| Compound | Symmetry | Method | Remark | Lowest zone-center optical phonon frequency (negative if imaginary) [cm^-1] |
|---|---|---|---|---|
| Sn3S2BrCl | Cm, no. 8 | LDA | doubtful: it relaxed to a cell whose proportions differ from the given one's by over 8% | 48.53 |